Simulation summary

Formula	System	Theory	Remark	Magnetization M [Bohr magnetons per atom]
D022 Pd3V	(100) surface plane, 5.7 Å film	v2-sregTM	not the ground state	0.42